With MACE-MPA-0 (machine-learned potential), we obtain for WPtPd [Imm2] a volume of 15.3 Å^3/atom.

With HSE06, we obtain for CrFeIr6 [P4/mmm] (SL with (m, n) = (1, 1)) (remark: doubtful: it includes the strain energy of another functional's geometry) a formation energy from the elements of -0.15 eV atom⁻¹.

Calculations on FePtNi2 [I-4m2] with SevenNet-0 (machine-learned potential) yield a Voigt–Reuss–Hill shear modulus of 34.65 GPa, a Young's modulus (Voigt–Reuss–Hill average) of 97.00 GPa, an elastic tensor component C11 of 174.2 GPa, an elastic tensor component C12 of 142.5 GPa, an elastic tensor component C13 of 158.7 GPa and an elastic tensor component C33 of 208.2 GPa.

With PET-MAD-S 1.6 (machine-learned potential), we obtain for CaBeSbH [P3m1] a volume of 17.3 Å^3/atom.

Calculations on SrCaO2 [P-3m1] (SL with (m, n) = (3, 3)) with MVS yield an average electron effective mass of 0.59 m_0.

With PET-OMat-S (machine-learned potential), we obtain for NaLiPbGeBr6 [R3] a volume of 32.5 Å^3/atom.

With rVV10, we obtain for AcHFI [R3m] an elastic tensor component C33 of 86.22 GPa, an elastic tensor component C44 of 7.04 GPa, a Γ-point frequency of the computational cell's topmost phonon branch of 1089 cm^-1 and a Poisson's ratio (Voigt–Reuss–Hill average) of 0.304.

With PBEsol, we obtain for Zr2Cu2SiGeP2 [P-4m2] (SL with (m, n) = (1, 1)) a formation energy from the elements of -0.80 eV atom⁻¹.

With BEEF-vdW, we obtain for NaSbSe2 [R-3m] a volume of 26.7 Å^3/atom.

With rVV10, we obtain for a freestanding sheet of Mn2Ga2Se5 (2L, parallel, top-layer Se over bottom-layer Ga) a work function Φ of 4.24 eV.

With mBJ, we obtain for SnSeS [Pc] (SL with (m, n) = (2, 2)) an average electron effective mass of 0.53 m_0.

Calculations on Pd6SnPb [Fm-3m] (SL with (m, n) = (1, 1)) with r2SCAN yield a volume of 16.4 Å^3/atom.

Calculations on Y6ZnCdN2 [Pmma] (2 + 2 superlattice) with WC (remark: doubtful: it includes the strain energy of another functional's geometry) yield a formation energy from the elements of -0.90 eV atom⁻¹.

Calculations on Ti2Fe4AlGa [P4/mmm] (SL with (m, n) = (1, 1)) with PBEsol yield a volume of 12.0 Å^3/atom.

With r2SCAN, we obtain for Lu [P63/mmc] a N(E) within ~0.4 eV of EF of 1.462 states/eV per atom.

With PET-OMat-S+D3(BJ) (machine-learned potential), we obtain for CaMg2Se3 [P-3m1] a bulk modulus B0 of 62 GPa.

With r2SCAN, we obtain for Sr2Pt4SnGeSi2 [P21/m] (SL with (m, n) = (2, 2)) a mean Ge–neighbor distance (4 nearest neighbors) of 2.621 Å and a mean Sn–neighbor distance (4 nearest neighbors) of 2.730 Å.

Calculations on Hf2Ta2InGa [P2/c] (2 + 2 superlattice) with r2SCAN yield a formation energy from the elements of -0.13 eV atom⁻¹.

With r2SCAN, we obtain for Ta3Ti3Ge2 [R-3] (SL with (m, n) = (2, 2)) a volume of 16.5 Å^3/atom.

With HSE06, we obtain for Sr2Y2O4IBr [P4mm] (SL with (m, n) = (1, 1)) a volume of 22.2 Å^3/atom.

With r2SCAN+D3(BJ), we obtain for a freestanding sheet of Ag2BrI (two monolayers stacked with a 180° twist, iodine above bromine) a bilayer binding energy of 0.144 J m⁻².

With r2SCAN, we obtain for Ir3Ge2 [P-3m1] a calculated Eg of 0.00 eV.

With vdW-DF-cx, we obtain for Sc2Pt2Pd2ZnCd [P-4m2] (SL with (m, n) = (2, 2)) a N(E) within ~0.4 eV of EF of 0.449 states/eV per atom.

Calculations on full-Heusler Fe2TiGe with r2SCAN yield a formation energy from the elements of -0.31 eV atom⁻¹.